DFT results

crystal & symmetry & theory & density of states within about 0.2 eV of the Fermi level [states/eV per atom] \\
\hline
tetragonal ordered Ta$_2$W$_{0.5}$Mo$_{0.5}$ & P4/mmm & DFT-LDA & 0.908 \\